Computed values

DFT (r2SCAN) predicts that Sr3Ta6Si4O26 (P-62m) has a largest longitudinal e of 1.02 C/m², a largest longitudinal d of 6.4 pC/N, a largest shear d of 12.7 pC/N, a size of hydrostatic d of 0.0 pC/N, a largest longitudinal g of 22.5 mV m/N and a largest thickness coupling k2 of 1.6 %. DFT (r2SCAN) predicts that Ca2 O6 Sn1 Zr1 (#146) has a largest longitudinal e of 2.00 C/m², a largest longitudinal d of 13.4 pC/N, a largest shear d of 12.4 pC/N, a size of hydrostatic d of 6.4 pC/N, a largest longitudinal g of 62.0 mV m/N and a largest thickness coupling k2 of 9.4 %. DFT (r2SCAN) gives S2 Se1 Zn3 (#9) a largest longitudinal e of 0.09 C/m², a largest longitudinal d of 1.0 pC/N, a largest shear d of 1.8 pC/N, a size of hydrostatic d of 0.0 pC/N, a largest longitudinal g of 12.8 mV m/N and a largest thickness coupling k2 of 0.1 %. r²SCAN+rVV10 and r²SCAN predicts that 3R-WSe2 (R3m) has a largest longitudinal e of 0.35 C/m², a largest longitudinal d of 2.2 pC/N, a largest shear d of 4.4 pC/N, a size of hydrostatic d of 1.7 pC/N, a largest longitudinal g of 33.1 mV m/N and a largest thickness coupling k2 of 0.5 %. DFT (r2SCAN) predicts that Al1 N7 O2 Si5 Sr1 (#1) has a largest longitudinal e of 2.35 C/m², a largest longitudinal g of 125 mV m/N, a largest thickness coupling k2 of 12.0 %, a largest shear thickness coupling k2 of 36.0 %, a largest clamped film e31f of 3.93 C/m² and a largest harvesting figure of 73.1 GPa. r²SCAN+rVV10 and r²SCAN predicts that In2SnSe5 (P1) has a largest longitudinal e of 0.41 C/m², a largest longitudinal d of 15.8 pC/N, a largest shear d of 28.9 pC/N, a size of hydrostatic d of 3.5 pC/N, a largest longitudinal g of 163 mV m/N and a largest thickness coupling k2 of 3.4 %. DFT (r2SCAN) predicts that La2 O6 Te1 (#19) has a largest longitudinal e of 0.17 C/m², a largest longitudinal d of 1.7 pC/N, a largest shear d of 6.4 pC/N, a size of hydrostatic d of 0.0 pC/N, a largest longitudinal g of 13.5 mV m/N and a largest thickness coupling k2 of 0.1 %. r²SCAN+U and HSE06 predicts that Ca3 Fe2 O8 Ti1 (#4) has a largest longitudinal e of 0.35 C/m², a largest longitudinal d of 2.9 pC/N, a largest shear d of 4.1 pC/N, a size of hydrostatic d of 0.7 pC/N, a largest longitudinal g of 11.1 mV m/N and a largest thickness coupling k2 of 0.2 %. r²SCAN+U and HSE06 gives GaCrSbO6 (P42nm) a largest longitudinal e of 0.18 C/m², a largest longitudinal d of 1.2 pC/N, a largest shear d of 2.9 pC/N, a size of hydrostatic d of 0.2 pC/N, a largest longitudinal g of 6.4 mV m/N and a largest thickness coupling k2 of 0.1 %. r²SCAN+U and HSE06 predicts that Fe5 O12 Si3 (#9) has a largest longitudinal e of 0.31 C/m², a largest longitudinal d of 1.4 pC/N, a largest shear d of 1.3 pC/N, a size of hydrostatic d of 0.9 pC/N, a largest longitudinal g of 8.5 mV m/N and a largest thickness coupling k2 of 0.2 %. DFT (r2SCAN) predicts that Bi1 Ir1 Zr1 (#216) has a largest longitudinal e of 0.55 C/m², a largest longitudinal d of 4.4 pC/N, a largest shear d of 7.7 pC/N, a size of hydrostatic d of 0.0 pC/N, a largest longitudinal g of 20.0 mV m/N and a largest thickness coupling k2 of 0.6 %. r²SCAN+U and HSE06 predicts that NaGdCoWO6 (P21) has a largest longitudinal e of 0.74 C/m², a largest longitudinal d of 3.3 pC/N, a largest shear d of 7.1 pC/N, a size of hydrostatic d of 4.1 pC/N, a largest longitudinal g of 21.7 mV m/N and a largest thickness coupling k2 of 1.5 %. r²SCAN+rVV10 and r²SCAN gives Ga2 Ge1 Te1 (#122) a largest longitudinal e of 0.39 C/m², a largest longitudinal d of 4.6 pC/N, a largest shear d of 8.5 pC/N, a size of hydrostatic d of 0.0 pC/N, a largest longitudinal g of 31.5 mV m/N and a largest thickness coupling k2 of 0.9 %. DFT (r2SCAN) predicts that VO2F (Cc) has a largest longitudinal e of 4.10 C/m², a largest longitudinal d of 44.0 pC/N, a largest shear d of 89.6 pC/N, a size of hydrostatic d of 26.3 pC/N, a largest longitudinal g of 296 mV m/N and a largest thickness coupling k2 of 47.0 %. DFT (r2SCAN) gives Bi1 Cu2 La1 O2 S2 (#99) a largest longitudinal e of 1.72 C/m², a largest longitudinal d of 28.3 pC/N, a largest shear d of 70.5 pC/N, a size of hydrostatic d of 5.9 pC/N, a largest longitudinal g of 74.5 mV m/N and a largest thickness coupling k2 of 7.0 %. r²SCAN+rVV10 and r²SCAN gives Al1 Se1 (#187) a largest longitudinal e of 0.10 C/m², a largest longitudinal d of 1.3 pC/N, a largest shear d of 2.7 pC/N, a size of hydrostatic d of 0.0 pC/N, a largest longitudinal g of 17.0 mV m/N and a largest thickness coupling k2 of 0.1 %. DFT (r2SCAN) predicts that SrZnOSe (Cmc21) has a largest longitudinal e of 0.34 C/m², a largest longitudinal d of 6.4 pC/N, a largest shear d of 14.4 pC/N, a size of hydrostatic d of 2.2 pC/N, a largest longitudinal g of 71.7 mV m/N and a largest thickness coupling k2 of 1.5 %. DFT (r2SCAN) gives Ba1 C2 Ni1 (#38) a largest longitudinal e of 0.25 C/m², a largest longitudinal d of 3.6 pC/N, a largest shear d of 5.5 pC/N, a size of hydrostatic d of 2.8 pC/N, a largest longitudinal g of 20.2 mV m/N and a largest thickness coupling k2 of 0.2 %. DFT (r2SCAN) gives As1 H1 O5 Sr1 Zn1 (#19) a largest longitudinal e of 0.20 C/m², a largest longitudinal d of 2.7 pC/N, a largest shear d of 7.7 pC/N, a size of hydrostatic d of 0.0 pC/N, a largest longitudinal g of 30.5 mV m/N and a largest thickness coupling k2 of 0.3 %. DFT (r2SCAN) gives Cu2TeS3 (Cc) a largest longitudinal e of 0.74 C/m², a largest longitudinal d of 19.9 pC/N, a largest shear d of 29.7 pC/N, a size of hydrostatic d of 9.9 pC/N, a largest longitudinal g of 144 mV m/N and a largest thickness coupling k2 of 4.9 %. DFT (r2SCAN) predicts that Cu1 Ni1 S3 Sb1 (#19) has a largest longitudinal e of 0.05 C/m², a largest longitudinal d of 1.4 pC/N, a largest shear d of 8.4 pC/N, a size of hydrostatic d of 0.0 pC/N, a largest longitudinal g of 5.9 mV m/N and a largest thickness coupling k2 of 0.0 %. r²SCAN+rVV10 and r²SCAN gives Cl5 Pb1 Tl3 (#76) a largest longitudinal e of 0.66 C/m², a largest longitudinal d of 24.1 pC/N, a size of hydrostatic d of 9.7 pC/N, a largest longitudinal g of 76.1 mV m/N, a largest thickness coupling k2 of 3.6 % and a largest clamped film e31f of 0.28 C/m². DFT (r2SCAN) gives beta-MoSi$_{2}$ (#180) a largest longitudinal e of 0.00 C/m², a largest longitudinal d of 0.0 pC/N, a largest shear d of 3.8 pC/N, a size of hydrostatic d of 0.0 pC/N, a largest longitudinal g of 0.0 mV m/N and a largest thickness coupling k2 of 0.0 %. r²SCAN+rVV10 and r²SCAN gives Ga2Te3 (Imm2) a largest longitudinal e of 0.23 C/m², a largest longitudinal d of 3.9 pC/N, a largest shear d of 7.2 pC/N, a size of hydrostatic d of 4.7 pC/N, a largest longitudinal g of 37.3 mV m/N and a largest thickness coupling k2 of 0.8 %.